DFT results

Q: What does DFT-HSE06 give for a Si dangling bond with two Si back bonds and one O back bond near the Si(001)/HfSiO$_4$ interface after Cl addition (distance from interface 2 0.6 Å, within Si, underside (001) face adjoining HfSiO$_4$) (remark: one site in one model)?
A: The net spin moment (charge state 0) is 0.00 μB, the length of the Cl atom's shortest bond, to Si (charge state 0) is 2.081 Å and the intrinsic atomic orbital (IAO) charge of the Cl atom (charge state 0) is -0.28 e.